crystal; symmetry; functional; shear elastic modulus [GPa]; modulus of elasticity [GPa]; Poisson's ratio σ; calculated density [g/cm³]; bulk modulus (K) [GPa]; universal anisotropic index
Hf8Pd3Cu; P4/mmm; DFT (r2SCAN); 54.8; 145; 0.33; 13.1; 138; 1.2
BaInGe₂S₆; C2/c; r2SCAN+rVV10; 15.6; 42.2; 0.35; 4.00; 47.7; 1.3
BaMg₂O₃; Immm; DFT (r2SCAN); 68.2; 171; 0.26; 4.90; 116; 0.79
Mg3PdIn; C2/m; DFT (r2SCAN); 33.8; 85.0; 0.26; 4.75; 58.3; 0.26
half-Heusler TiPtSn; F4̄3m; DFT (r2SCAN); 63.2; 166; 0.32; 10.1; 151; 0.14
TiAl₃C₃; P6₃/mmc; DFT (r2SCAN); 146; 350; 0.20; 3.58; 192; 0.09
Mg₂ZrRh₃; P3̄m1; DFT (r2SCAN); 69.0; 179; 0.30; 7.90; 148; 0.03
Sr₂Cu₂SbP; P6̄m2; DFT (r2SCAN); 38.0; 94.4; 0.24; 5.36; 59.1; 0.19